* Si-substituted cubic BN (F-43m) ([Si] = 1.3×10²¹ cm⁻³, 1.56% of N sites), periodic array of neutral dopants, at the undoped r2SCAN lattice, site symmetry 3m, no spin-orbit coupling: TASK on r²SCAN geometries (remark: not checked against measurements; another form is close in energy, and other methods may prefer it) doping-induced energy shift of the lowest VBM sublevel, majority spin -0.192 eV, weight of the valence band maximum (VBM) state in its lowest split level, majority spin 82 %, doping-induced shift of the second-lowest level of the split valence band edge (majority spin) 1.704 eV, spectral weight of the next-to-lowest majority-spin level formed by the splitting of the top of the valence band 9 %
* P63mc AlN containing 1.3×10²¹ cm⁻³ of P_N substitutional defects (2.78% of N sites), periodic array of neutral dopants, at the undoped r2SCAN lattice, no spin-orbit coupling: HSE06 on r²SCAN geometries (remark: not checked against measurements; the valence band edge is ill-defined) energy shift upon doping of the lowest component of the split valence band maximum -0.226 eV, spectral weight of the lowest VBM-derived level 67 %, E_v(doped) − E_v(undoped) for the second-lowest sublevel of the split edge 0.596 eV, spectral weight w of the second-lowest-lying state split from the VB edge 30 %
* vanadium-doped R3m InGaZnO4 with a dopant concentration of 1.4×10²¹ cm⁻³ (11.1% of the zinc sites), crystal with Ga and Zn in separate layers, periodic array of neutral dopants, at the undoped r2SCAN lattice, no spin-orbit coupling: HSE06 on r²SCAN geometries (remark: not checked against measurements) doping-induced energy shift of the lowest VBM sublevel, majority spin -0.165 eV, weight of the valence band maximum (VBM) state in its lowest split level, majority spin 63 %, doping-induced shift of the second-lowest level of the split valence band edge (majority spin) 5.696 eV, spectral weight of the next-to-lowest majority-spin level formed by the splitting of the top of the valence band 11 %
* Mg-substituted 3C-SiC (F-43m) at a doping level of 3.0×10²¹ atoms/cm³ (6.25% of C lattice positions), periodic array of neutral dopants, at the undoped r2SCAN lattice, site symmetry 3m, no spin-orbit coupling: r2SCAN (remark: not checked against measurements; another form is close in energy, and other methods may prefer it) energy shift upon doping of the lowest component of the split valence band maximum -0.355 eV, spectral weight of the lowest VBM-derived level 38 %, E_v(doped) − E_v(undoped) for the second-lowest sublevel of the split edge -0.277 eV, spectral weight w of the second-lowest-lying state split from the VB edge 24 %, doping-induced energy shift of the 3rd-lowest sublevel of the split valence band edge 1.400 eV, spectral weight of the third-lowest VBM-derived level 9 %
* lead-doped 4H-SiC (P6_3mc) with [Pb_C] = 7.6×10²⁰ cm⁻³ (1.56% of that sublattice), periodic array of neutral dopants, site beside 4 Si (hexagonal), at the undoped r2SCAN lattice, site symmetry 3m, no spin-orbit coupling: LAK on r²SCAN geometries (remark: not checked against measurements; another form is close in energy, and other methods may prefer it) energy shift upon doping of the lowest component of the split valence band maximum -0.133 eV, spectral weight of the lowest VBM-derived level 83 %, E_v(doped) − E_v(undoped) for the second-lowest sublevel of the split edge 1.217 eV, spectral weight w of the second-lowest-lying state split from the VB edge 12 %
* InGaZnO4 (R3m) with Ge on 11.1% of the Zn sites (1.4×10²¹ cm⁻³), crystal with Ga and Zn in separate layers, periodic array of neutral dopants, at the undoped r2SCAN lattice, site symmetry m, no spin-orbit coupling: HSE06 on r²SCAN geometries (remark: not checked against measurements) energy shift upon doping of the lowest component of the split valence band maximum -0.602 eV, spectral weight of the lowest VBM-derived level 9 %, E_v(doped) − E_v(undoped) for the second-lowest sublevel of the split edge -0.156 eV, spectral weight w of the second-lowest-lying state split from the VB edge 64 %
* MgZnO2 (Pmc2₁) with 6.25% Ge substitution for Mg (1.3×10²¹ cm⁻³), ordered alloy, periodic array of neutral dopants, at the undoped r2SCAN lattice, no spin-orbit coupling: LAK on r²SCAN geometries (remark: not checked against measurements; the valence band edge is ill-defined) energy shift upon doping of the lowest component of the split valence band maximum -0.080 eV, spectral weight of the lowest VBM-derived level 65 %, E_v(doped) − E_v(undoped) for the second-lowest sublevel of the split edge 0.217 eV, spectral weight w of the second-lowest-lying state split from the VB edge 22 %
* cubic BN (F-43m) with Se on 6.25% of the N sites (5.3×10²¹ cm⁻³), periodic array of neutral dopants, at the undoped r2SCAN lattice, no spin-orbit coupling: HSE06 on r²SCAN geometries (remark: not checked against measurements) energy shift upon doping of the lowest component of the split valence band maximum -1.389 eV, spectral weight of the lowest VBM-derived level 15 %, E_v(doped) − E_v(undoped) for the second-lowest sublevel of the split edge 0.337 eV, spectral weight w of the second-lowest-lying state split from the VB edge 81 %
* cubic SrTiO3 (Pm-3m) with Sb on 12.5% of the Ti sites (2.1×10²¹ cm⁻³), periodic array of neutral dopants, at the undoped r2SCAN lattice, no spin-orbit coupling: LAK on r²SCAN geometries (remark: not checked against measurements; forms that distort the whole host were lower) energy shift upon doping of the lowest component of the split valence band maximum -0.373 eV, spectral weight of the lowest VBM-derived level 32 %, E_v(doped) − E_v(undoped) for the second-lowest sublevel of the split edge -0.125 eV, spectral weight w of the second-lowest-lying state split from the VB edge 67 %
* AlN:C (P6_3mc, N_C = 6.7×10²⁰ cm⁻³, substitutional on 1.39% of the Al sublattice), periodic array of neutral dopants, at the undoped r2SCAN lattice, site symmetry m, no spin-orbit coupling: TASK on r²SCAN geometries (remark: not checked against measurements; another form is close in energy, and other methods may prefer it) energy of the lowest minority-spin VBM-derived level relative to the undoped VBM -0.218 eV, spectral weight of the lowest minority-spin level formed by the splitting of the top of the valence band 14 %, dopant-induced shift ΔE of the second-lowest sublevel of the minority-spin valence-band edge 0.058 eV, spectral weight of the second-lowest VBM-derived level (minority spin) 78 %